Calculated properties

DFT-r2SCAN run on Co₄La₃P₄ in Immm finished: largest spin moment within a sphere = 0.96 μB
DFT-r2SCAN run on CoFeLaGe₂ in I4̄m2 finished: largest spin moment within a sphere = 2.60 μB
DFT-r2SCAN run on TaMn5Al4 in P4/mmm finished: largest spin moment within a sphere = 3.48 μB
r2SCAN+U run on UNaCl₅ in C2/c finished: largest spin moment within a sphere = 1.87 μB, mean spin splitting in the top 1 eV of filled states = 0.006 eV, mean spin splitting in the bottom 1 eV of empty states = 0.007 eV, best other order less best altermagnet = 0.0 meV per magnetic atom
DFT-r2SCAN run on Gd3Co2Ge4 in C2/m finished: largest spin moment within a sphere = 7.15 μB
DFT-r2SCAN run on NaTiSe2 in R-3m finished: largest spin moment within a sphere = 0.85 μB
r2SCAN+U run on WNbCa₂O₆ in P2₁/c finished: largest spin moment within a sphere = 1.38 μB, mean spin splitting in the top 1 eV of filled states = 0.029 eV, mean spin splitting in the bottom 1 eV of empty states = 0.028 eV, best other order less best altermagnet = 0.1 meV per magnetic atom
DFT-r2SCAN run on Al₂PtIrMn₂Ti₂ in P4̄m2 finished: largest spin moment within a sphere = 3.61 μB